Calculated properties

crystal & space group & system & measured & functional & remark & EA [eV] \\
\hline
YPtBi & F-43m & (110) surface, 4.8 Å film & - & PBEsol & - & 3.48 \\
In₂AlP₂As & Cm & (010) surface plane, 6.2 Å film & - & SCAN & - & 4.64 \\
ordered InSe₀.₅S₀.₅ & R3m & 2D form, 4 layers & - & PBE+D3(BJ) & doubtful & 4.53 \\
Cd₃SeTe₂ & I4̄m2 & (100) surface plane, 6.7 Å film & - & PBE+D3(BJ) & - & 3.87 \\
GaAl₂As₃ & - & (100)-oriented film, about 10 Å thick ({110} on the underlying cubic axes) & - & PBEsol & - & 4.46 \\
LiBeAs & - & (100) film, about 9 Å thick (on the ordered crystal's own axes) & - & PBE & - & 3.15 \\
boron nitride (BN) & F4̄3m & (110) surface plane, 3.8 Å film & BN (cubic, F-43m): electron affinity -0.3 eV & PBE & - & 5.69 \\
ordered Si₀.₅Ge₀.₅O₂ & P4̄2₁m & (100) surface plane, 6.5 Å film & - & HSE06@PBE & - & 5.18 \\